DFT results

* Sc4BiSb3Se4 (I4mm): DFT (PBEsol) theoretical band gap 0.0 eV
* Hf3Rh6Zn2Ga (Immm): HSE12 theoretical band gap 0.0 eV
* SrMoF6 (I4/m), +2% uniaxial strain along [110]: hybrid DFT (HSE06) net magnetic moment 0.2 μB per atom
* Ge3Ga3Sb3SeS2 (P31m): r2SCAN+D3(BJ) lowest optical phonon at the zone centre (negative if imaginary) 56.24 cm⁻¹